First-principles data

* V₅Fe (Cmmm): PBEsol Debye temperature from elastic constants 406.8 K
* Mg3Sc2O6 (R3m), on the lattice of Mg3Ga2O6: HSE06 calculated bandgap 4.28 eV
* Ca2TiO3F2 (P4/nmm): r2SCAN E_form -3.69 eV atom⁻¹
* Ta₂Sn (I4/mmm): r2SCAN mean atomic volume 19.0 A^3/atom
* CaIr2In7 (I4/mmm): PET-OMat-S (machine-learned potential) mean atomic volume 23.5 A^3/atom
* AgCu₂In₅ (Cm): r2SCAN electronic density of states near the Fermi level (within about 0.2 eV) 0.312 states/eV per atom
* MoNi₂Ga (P4/mmm): MACE-MPA-0 (machine-learned potential) E_form -0.20 eV atom⁻¹
* AlB4Sb3As2 (R3m), +2.25% uniaxial strain along [11-20]: r2SCAN (remark: doubtful: the cells may differ in a second way, such as a distortion that only some of them made, so their differences needn't come from the stated change) electronic density of states near the Fermi level (within about 0.2 eV) 0.228 states/eV per atom